C3H5CdNO2S [P212121] / r2SCAN+rVV10 / bulk modulus divided by modulus of rigidity: 1.94 / vl: 4.47 km/s / shear wave velocity: 2.47 km/s / mean sound speed: 2.75 km/s / T_Debye: 385 K / κph,min: 1.2 W m⁻¹ K⁻¹
RbK2LaCl6 [R3] / r2SCAN+rVV10 / average Bader volume per Rb atom: 28.2 Å³ / average Bader volume per K atom: 21.6 Å³ / average Bader volume per La atom: 21.1 Å³ / average Bader volume per Cl atom: 38.3 Å³